Compound; Space group; Case; Method; Result
PtRh₃La₂P₄; C222; Ru replacing Rh (4-fold site), on 1 of 9 sublattice sites; PBEsol; DOS within ~0.4 eV of E_F 0.475 states/eV per atom
VLiO₂; I4₁/amd; neutral O interstitial, periodic cell with 32 atoms; r²SCAN; largest atomic shift in the host crystal 0.494 angstrom
ε-indium(II) selenide; -; Cl replacing Se (site 1 of 2), on 1 of 16 sublattice sites; PET-OMat-S+D3(BJ) (machine-learned potential); substitutional energy -0.27 eV
WMoSSe3; -; neutral Se vacancy (site 2 of 3) in a sheet, 36-atom cell, from the pure elements; r2SCAN+D3(BJ)-ATM; defect formation enthalpy ΔH_f 2.87 eV
MgBa₂S₂I₂; I4/mmm; -; PBEsol; enthalpy of formation -1.94 eV per atom
Sn₂Ga₃Au₈ (1 0 0); C2/m; 20.0 Å slab; PBEsol; work function 4.58 eV
Ag₁₀LaSr; Pmmm; -; PBEsol; DOS within ~0.4 eV of E_F 0.497 states/eV per atom
Pt₃SeTe₅ (101̄0); P31m; 12.1 Å slab; r²SCAN; DOS within ~0.2 eV of E_F 0.351 states/eV per atom
CuTa (0 0 1); P4/nmm; 15.1 Å slab; r²SCAN; E_surf 3.35 J m-2
Sr₂P; Fd3̄m; -; r2SCAN+D3(BJ); enthalpy of formation -1.03 eV per atom
LiPbBr3; P21/m; Na substituting for Li, 1 in 6; MACE-MPA-0 (machine-learned potential); substitutional energy 0.07 eV
TaNbInC; P-6m2; (11-20) surface, 6.3 Å film; PBEsol; work function 3.86 eV